methylated amorphous SiO2 (a model of SiOCH), with 2.8 Si-CH3 and 1.4 OH per nm², tris(acetylacetonato)ruthenium adsorbed on a full inhibitor layer of (dimethylamino)trimethylsilane (bound by SiMe3(NMe2) + H* → SiC3H9* + C2H7N; 0.7 per nm²), 1.45 nm² cell
functional: transition-state theory on optB88-vdW//r2SCAN+rVV10
remark: not checked against measurements; crowded by its periodic images; one patch of a glass that a learned potential made; the slab may have a lower form; with estimated vibrations
Arrhenius activation energy of molecular desorption at 250 °C: 1.42 eV
log10 of the rate coefficient for molecular desorption in s⁻¹ at 150 °C: 2.4
log10 of the rate coefficient for molecular desorption in s⁻¹ at 250 °C: 5.6
log10 of the rate coefficient for molecular desorption in s⁻¹ at 350 °C: 7.8